Simulation summary

1. ThBi (#166), uniaxially strained by +2% along [0001]: HSEsol density of states within about 0.2 eV of the Fermi level 0.739 states/eV per atom, mean Fermi velocity 7.589 10⁵ m/s